Computed values

formula	symmetry	system	method	remark	result	lab value
wurtzite AlN	-	neutral nitrogen vacancy, biaxially strained by -0.5% in the (0001) plane, cell of 36 atoms	DFT-PBEsol	-	theoretical widest gap near the Fermi level 2.707 eV; theoretical gap between filled and empty levels 0.000 eV	undoped AlN (2H, P63mc): band gap = 6.2 eV (direct)
intermetallic AlGa	P4/mmm	-	DFT-r2SCAN	-	volume 16 Å³ per atom	-
rutile-type RuO2	-	neutral oxygen vacancy, supercell size: 24 atoms	vdW-DF-cx	-	density of states within about 0.4 eV of the Fermi level 0.710 states/eV per atom	-
zinc-blende SiGe	F-43m	(110) surface, 7.9 Å film, hydrogen-capped	DFT-PBE	-	ionization energy 4.6 eV	-
As1 B4 N2 P1	P1	carbon atom occupying a nitrogen lattice site (site 1 of 2), 25% C substitution	GFN1-xTB (tight binding)	-	density of states within about 0.4 eV of the Fermi level 0.090 states/eV per atom	-
La	-	(0001) film, about 9 Å thick, with Ca for the outermost La	DFT-PBEsol	doubtful: the average over energy may be far from the value at the Fermi level itself, and can even change the other way	density of states within about 0.2 eV of the Fermi level 2.417 states/eV per atom	-
cadmium zinc telluride (CdZnTe2)	P3m1	(11-20) facet, film thickness 6.7 Å	DFT-PBE	-	mean distance to the nearest neighbour 2.673 Å; distance between the film's outermost nuclei 5.005 Å; shortest distance between two atoms 2.600 Å	-
Cs2PtC2	P-3m1	(11-20) surface, 11.2 Å film	DFT-PBEsol	-	electron affinity 1.1 eV	-
intermetallic SrAg2Hg	Cmcm	-	DFT-PBE	-	lowest optical phonon at the zone centre (negative if imaginary) 39.53 cm⁻¹	-
W3Mo2	Fmmm	(010) surface, 8.9 Å film	RPBE	-	work function 4.3 eV	-
rock-salt CsCl	Fm-3m	(001) surface, 13.8 Å film	DFT-PBE	doubtful: it includes the strain energy of another functional's geometry	surface energy 0.1 J/m²	-
silver copper gallium oxide (AgCuGa2O4)	P-6m2	(11-20) facet, film thickness 7.5 Å	SCAN	doubtful: it includes the strain energy of another functional's geometry	surface energy 1.2 J/m²	-
intermetallic WRu	P-6m2	neutral ruthenium on the tungsten site, Ru-rich environment, 36 atoms per supercell	DFT-PBE	doubtful: it includes the strain energy of another functional's geometry	formation energy -0.6 eV	-
Al2 Ga2 Lu1 O12 Sc3	R3	-	DFT-r2SCAN	doubtful: the cell and its end members may not have kept one structure	energy of mixing from Lu2GaAlO6 and Sc2GaAlO6 in the R3 structure 4.464 meV/atom	-
In2Ga2AlAs5	R3m	-	DFT-PBE	-	lowest optical phonon at the zone centre (negative if imaginary) 34.93 cm⁻¹	-
titanium cobalt nitride (TiCo3N)	Pm-3m	-	WC	-	density of states within about 0.4 eV of the Fermi level 1.026 states/eV per atom; spin polarisation near the Fermi level -14.21 %; largest spin moment on one atom 0.829 μB	-